Simulation summary

BaGe₄ (space group I4/mmm, tetragonal); a learned potential, on a structure that the potential relaxed and DFT didn't; V_MLIP (MLIP-relaxed geometry, not DFT-relaxed): 23.85 Å3/atom; E_f (MLIP energy and geometry, not DFT-relaxed): -0.225 eV/atom; energy relative to competing phases from a machine-learning potential, on a geometry optimized with the potential but not with DFT: 124 meV atom⁻¹
Bi₄Pb₃O₃ (space group P2₁/m, monoclinic); a learned potential, on a structure that the potential relaxed and DFT didn't; V_MLIP (MLIP-relaxed geometry, not DFT-relaxed): 26.57 Å3/atom; E_f (MLIP energy and geometry, not DFT-relaxed): -0.622 eV/atom; energy relative to competing phases from a machine-learning potential, on a geometry optimized with the potential but not with DFT: 57 meV atom⁻¹
Y₄AsS₄ (space group I4/m, tetragonal); a learned potential, on a structure that the potential relaxed and DFT didn't; V_MLIP (MLIP-relaxed geometry, not DFT-relaxed): 23.76 Å3/atom; E_f (MLIP energy and geometry, not DFT-relaxed): -2.182 eV/atom; energy relative to competing phases from a machine-learning potential, on a geometry optimized with the potential but not with DFT: 101 meV atom⁻¹
Hf₅O₇F₆ (space group P2/m, monoclinic); a learned potential, on a structure that the potential relaxed and DFT didn't; V_MLIP (MLIP-relaxed geometry, not DFT-relaxed): 13.54 Å3/atom; E_f (MLIP energy and geometry, not DFT-relaxed): -3.907 eV/atom; energy relative to competing phases from a machine-learning potential, on a geometry optimized with the potential but not with DFT: 59 meV atom⁻¹
KAlGe2O6 (space group P-31m); a learned potential, on a structure that the potential relaxed and DFT didn't; V_MLIP (MLIP-relaxed geometry, not DFT-relaxed): 13.36 Å3/atom; E_f (MLIP energy and geometry, not DFT-relaxed): -2.386 eV/atom; energy relative to competing phases from a machine-learning potential, on a geometry optimized with the potential but not with DFT: 62 meV atom⁻¹